DFT results

compound & system & theory & remark & result \\
\hline
Zn(C$_2$H$_5$)* + MoF$_6$* → Zn(C$_2$H$_5$)F* + MoF$_5$* on Mo(110) & - & RPBE//rev-vdW-DF2 & this method puts whole depositions too far uphill; an adsorbed state has a lower form, perhaps behind a barrier & reaction energy (each species adsorbed separately) -0.72 eV \\
pristine Ru(0001) & reaction Hf(MeCp)2Me(OMe) → C14H19HfO* + H* (by C-H scission; Hf(MeCp)2Me(OMe) = methoxo(methyl)bis(methylcyclopentadienyl)hafnium) at a full inhibitor layer of butylphosphonic acid (bound by BuPO3H2 → PC4H10O3* + ½ H2; 5.7 per nm²), less one molecule per cell,, 1.57 nm² of surface per supercell & rev-vdW-DF2//r2SCAN+rVV10 & not checked against measurements; a product has no bond to the surface, and might desorb; the reference layer relaxed to a lower form & reaction energy (from the separated reactants to the adsorbed products) 0.64 eV \\
amorphous SiO2 with 4.1 OH per nm² & reaction [C2H3O2]* + WF6 → F* + [C2H3O2]WF5 at a full inhibitor layer of acetic acid (bound by AcOH + OH* → C2H3O2* + H2O; 3.4 per nm²), less one molecule per cell,, 1.45 nm² cell & rev-vdW-DF2//r2SCAN+rVV10 & not checked against measurements; one patch of a glass that a learned potential made; the slab has a lower form & reaction energy (from the separated reactants to the adsorbed products) -0.77 eV; reaction energy (from the separated reactants to the separated products) 0.04 eV \\
a-C:H with a hydrogen content of 36 at.% (simulation cell C$_{96}$H$_{54}$) & reaction C=C + H2O → C(OH)-CH of one molecule with one C=C bond, at one 1.34 Å bond picked as typical, with the attacked C bonded to 1 H and 2 C, and the double bond's other C to 3 C at angles of 117° and 126° to the bond & PBE0-D3(BJ) on r2SCAN+rVV10 geometries & the same calculation in r2SCAN+rVV10 missed its lab check on reaction energies; the glass is a bond-switching model & reaction energy (from the free gas and the empty glass, negative if favourable) 0.81 eV \\
the reaction HCHO* → CH2* + O* on Ir(111) & - & r2SCAN+rVV10//rev-vdW-DF2 & not checked against measurements & reaction energy (each species adsorbed separately) -0.21 eV \\